When ZnAl2HfN4 in I-42m is calculated with optPBE-vdW, the mean atomic volume is 12.2 Å3/atom.
We ran PET-OMat-S (machine-learned potential) on Al4CuRu2 in I4/mmm, tetragonal and found that its ΔHf is -0.19 eV atom⁻¹.
We ran BEEF-vdW on ZnCu2Sc in P4/mmm, tetragonal and found that its ΔHf is -0.18 eV atom⁻¹.
When SbBSe in R-3m, rhombohedral is calculated with optB88-vdW, the electronic DOS in a window of about ±0.2 eV centered on the Fermi energy is 0.137 states/eV per atom.
We ran PBE on Zr9Mo4Fe in P63/mmc and found that its mean atomic volume is 20.1 Å3/atom.
We ran OFR2 on In2MgSe2Te2 in C2, monoclinic and found that its electron effective mass m* is 0.17 m_e.
We ran LDA on BeCdHgS3 in P3m1 and found that its ΔHf is -0.60 eV atom⁻¹.
We ran LDA on AlGa3S4Br4 in Cm and found that its hole effective mass (harmonic mean over directions) is 1.069 m_e.
Experiment gives W2N (fcc, Fm-3m) a Young's modulus of 388 GPa (N-deficient film, residual compressive stress 1.78 GPa). We ran r²SCAN on W2N in P-31m, trigonal and found that its electronic DOS in a window of about ±0.2 eV centered on the Fermi energy is 0.521 states/eV per atom, its isotropic shear modulus μ (Hill approximation) is 130.3 GPa, its VRH-averaged elastic modulus E is 347.9 GPa, its elastic stiffness constant C11 is 504.3 GPa, its elastic stiffness constant C12 is 210.5 GPa and its elastic stiffness constant C13 is 325.0 GPa.
We ran LDA on MoW2Se4Te2 in P3m1, trigonal (+1.5% isotropic strain within the (0001) plane) and found that its hole effective mass (harmonic mean over directions) is 0.963 m_e, its total energy per atom referenced to zero strain is 6.119 meV/atom and its average in-plane stress (tensile positive) is 2.999 GPa.
When ZnMgS2 in Pmc2_1, orthorhombic (uniaxial strain ∥ [010]: -3.6%, transverse dimensions constant) is calculated with PBEsol, the electron effective mass m* is 0.22 m_e.
When Pt6Mn5Fe in C2/m is calculated with BEEF-vdW (remark: doubtful: it includes the strain energy of another functional's geometry), the ΔHf is -0.17 eV atom⁻¹.